Calculated properties

PBEsol on HSE06 geometries run on zircon-type ZrSiO4, La_Zr-N_O complex, defect charge 0, total spin 1, approximate point group Cs (remark: the ground state is unsure) finished: net unpaired spin on all lanthanum atoms combined = 0.03 electrons, net unpaired spin on all nitrogen atoms combined = 1.51 electrons, net unpaired spin on all oxygen atoms combined = 0.48 electrons, net unpaired spin on all silicon atoms combined = 0.00 electrons, net unpaired spin on all zirconium atoms combined = -0.02 electrons